DFT results

CrRh4 in I4/mmm; PBEsol; density of states within about 0.2 eV of the Fermi level 1.184 states/eV per atom; shear modulus (Hill average) 163.6 GPa; Young's modulus (Hill average) 413.0 GPa; elastic constant C11 555.0 GPa; elastic constant C12 119.6 GPa; elastic constant C13 198.4 GPa
Mg2PN3 in Cmc21; HSE06; calculated smallest direct gap 5.846 eV